Within HSE06+SOC, p-type carriers in Ag5BiSe4 (Immm) is found to have a Seebeck coefficient S at T = 600 K and doping concentration 1e+18 cm⁻³ of 162 uV/K, a Seebeck coefficient S at T = 600 K and doping concentration 1e+19 cm⁻³ of 399 uV/K, a Seebeck coefficient S at T = 600 K and doping concentration 1e+20 cm⁻³ of 235 uV/K and a Seebeck coefficient S at T = 600 K and doping concentration 1e+21 cm⁻³ of 55 uV/K.